DFT results

harmonic transition-state theory on optB88-vdW//rev-vdW-DF2 run on surface reaction CCN_ads → CN_ads + C_ads over Pt(111) (remark: the same calculation in rev-vdW-DF2 missed its lab check on barriers) finished: log10(k1/s⁻¹), forward step, T = 200 °C = -2.5, log10(k1/s⁻¹), forward step, T = 300 °C = 0.2, log10(k1/s⁻¹), forward step, T = 400 °C = 2.1, log10 of the reverse reaction rate per site in s⁻¹ at unit coverages and 300 °C = 4.2
LDA run on perovskite SrTiO3 with 1 Ca for Sr and 1 Hf for Ti in 8 formula units, one quasi-random cell, stress-free, space group P1, pseudocubic axes a ≤ b ≤ c (remark: not checked against measurements; the perovskite cell's tilts and polarity may come from its cation order; omits the quantum motion that keeps real SrTiO3 non-polar; includes local shifts around the defects) finished: site-averaged Ti polar displacement δa = 0.042 angstrom, avg. Ti polar shift ∥ b = 0.061 angstrom, polar displacement parallel to c averaged over titanium sites = 0.022 angstrom
transition-state theory on PBEsol with r2SCAN+rVV10's prefactor run on V/Rh(100) (single adatom) (remark: the same calculation in r2SCAN+rVV10 missed its lab check on barriers; the prefactor is assumed, and may be tenfold off) finished: single-path rate of place exchange between adatom and surface atom at 25 °C = 0.00015 s⁻¹, single-path rate of place exchange between adatom and surface atom at 100 °C = 0.31 s⁻¹, single-path rate of place exchange between adatom and surface atom at 250 °C = 1900 s⁻¹, single-path rate of place exchange between adatom and surface atom at 400 °C = 230000 s⁻¹
r2SCAN on HSE06 geometries run on β-Ga2O3, lithium-zinc pair (Li_i–Zn_Ga), charge +1, spin 1/2, on the Ga site with 4 O at a mean 1.84 Å, about C1 symmetry, nucleus: O with 3 Ga at 1.88 to 2.03 Å, 2.31 Å from the atom with the most spin finished: ¹⁷O quadrupole coupling constant = -0.96 MHz, N↑ − N↓ in the atom's Voronoi cell = 0.325 electrons
harmonic transition-state theory on rev-vdW-DF2 run on surface reaction SiH2(CH3)2_ads → SiH(CH3)2_ads + H_ads on single-crystal Co(0001) (remark: this method missed its lab check on barriers; it probably has a faster way to split; no saddle was found on the path; further bonds break past the saddle) finished: log10(k1/s⁻¹), forward step, T = 200 °C = 13.0, log10(k1/s⁻¹), forward step, T = 300 °C = 13.1, log10(k1/s⁻¹), forward step, T = 400 °C = 13.1, log10 of the reverse reaction rate per site in s⁻¹ at unit coverages and 300 °C = -0.8, log₁₀ of the surface reaction probability per collision from the gas phase at 300 °C = -0.1
LAK on r2SCAN geometries run on amorphous oxide with a metal composition of In:Ga:Zn = 1:3:2, O atom (neighbours Ga at 1.93 Å (which has 4 O), Zn at 2.02 Å (4 O), Zn at 2.02 Å (4 O), In at 2.11 Å (4 O); 3.98 Å from the defect) at an O vacancy (charge 0; the missing O was bonded to 1 In, 2 Ga and 1 Zn; nearest metals In at 1.6 Å, Ga at 2.0 Å, Zn at 2.1 Å, Ga at 2.2 Å and Zn at 3.6 Å) (remark: such values missed their lab check; a learned potential made the glass) finished: ¹⁷O quadrupole coupling constant (C_Q) = -1.57 MHz, quadrupolar asymmetry parameter ηQ = 0.69
r2SCAN+rVV10 run on amorphous InGaZnO4 with 6.9 OH per nm², band of the O-H stretch of weakly hydrogen-bonded OH bonded to two Zn (one mode per cell) at the reacting site before the step O-HfCl3* + H2O → O-HfCl2(OH)* + HCl (earlier: HfCl4 binds at O-H and loses Cl as HCl), 1.2 nm² cell (remark: such values missed their lab check in r2SCAN+rVV10; one small patch, and a learned potential made the glass; other bonds also changed, which the equation doesn't show) finished: harmonic frequency = 3728 cm⁻¹, harmonic wavenumber ν̃ of the deuterated analogue (D instead of H) = 2714 cm⁻¹
r²SCAN run on amorphous In-Zn oxide (In:Zn = 1:3), O atom (bonded to 4 Zn; 3.94 Å from the defect) at an O vacancy (charge 0; the missing O was bonded to 3 In and 1 Zn; nearest metals In at 1.8 Å, In at 2.0 Å, Zn at 2.5 Å, In at 2.7 Å and In at 3.5 Å) (remark: such values missed their lab check; a learned potential made the glass; it may ionize in a larger cell) finished: ¹⁷O quadrupole coupling constant (C_Q) = 2.29 MHz, quadrupolar asymmetry parameter ηQ = 0.89